First-principles data

Ni7Pt in P-6m2, #187, -2.4% biaxial strain in the (0001) plane; r2SCAN+rVV10; magnetic moment per atom 0.7 μB/atom
Ba2CrNbO6 in Fm-3m, #225; DD-r2SCANH (remark: not the ground state); magnetic moment per atom 0.3 μB/atom
Mn3Zn11 in Immm, -1% biaxial strain in the (001) plane; r2SCAN meta-GGA; magnetic moment per atom 0.8 μB/atom
Cs2CrF5 in P4/mmm, on the lattice of Cs2MoF5; DFT (PBEsol); magnetic moment per atom 0.0 μB/atom
Ba2MnO6Te in P4/mmm, #123; r2SCAN+rVV10; magnetic moment per atom 0.4 μB/atom
Co3Pd5 in P4/mmm, #123; DFT-LDA; magnetic moment per atom 0.9 μB/atom
CoCu3Ni4 in P4/mmm, #123; r2SCAN meta-GGA; magnetic moment per atom 0.5 μB/atom
BaCrS2 in P4/nmm, #129; DFT-LDA; magnetic moment per atom 0.9 μB/atom